Simulation summary

| Compound | Case | Method | Remark | Adsorption energy before reaction (negative if bound) [eV] | Reaction energy (from the separated reactants to the separated products) [eV] | Reaction energy (from the separated reactants to the adsorbed products, before desorption) [eV] | Desorption energy of the gaseous product [eV] |
|---|---|---|---|---|---|---|---|
| α-cristobalite SiO<sub>2</sub>(101) at a hydroxyl coverage of 4.9 nm⁻² (one OH per silanol Si) | reaction Y-O-H* + ZnEt2 → Y-O-ZnEt* + C2H6 (next cycle's ligand exchange; following O-H* + YCp3 → O-Y(C5H5)2* + CpH and then O-Y(C5H5)2* + H2O → O-Y(C5H5)(OH)* + CpH and then O-Y(C5H5)(OH)* + H2O → O-Y(OH)2* + CpH; the grafted Y is bonded to three O and one OH of the surface), simulation cell of area 1.63 nm² | rev-vdW-DF2//r²SCAN+rVV10 | not checked against measurements; a surface group had already gained or lost an atom, unlike in the equation; the reference surface relaxed to a lower form; the starting fragment isn't quite the equation's | -0.81 | -1.07 | -1.32 | 0.25 |